transition-state theory on optB88-vdW//r2SCAN+rVV10 (no better than guessing on published processes) gives the initial uptake of MoO2Cl2 after the inhibitor pyridine (100 Pa; a full layer wherever it stays) on Mo(110) (bare) vs. AlN(0001) (top Al atoms: 75% NH2, 25% NH3) (at 10 Pa precursor) (remark: r2SCAN+rVV10 missed its lab check on sticking probabilities; first steps on ideal surfaces, not a film's selectivity; the limits are for a further step that takes 1 s or no time; this approach missed its lab check on selectivity; uptake on AlN is rough; uptake on Mo(110) is rough) a lower limit of log_10[R_uptake(Mo(110))/R_uptake(AlN)] at 250 °C of -0.1, a lower limit of log_10[R_uptake(Mo(110))/R_uptake(AlN)] at 400 °C of 0.1, a lower limit of log_10[R_uptake(Mo(110))/R_uptake(AlN)] at 550 °C of 0.3, an upper estimate of log10 of the uptake rate on Mo(110) relative to AlN at 250 °C of 2.8, an upper estimate of log10 of the uptake rate on Mo(110) relative to AlN at 400 °C of 2.4 and an upper estimate of log10 of the uptake rate on Mo(110) relative to AlN at 550 °C of 2.2.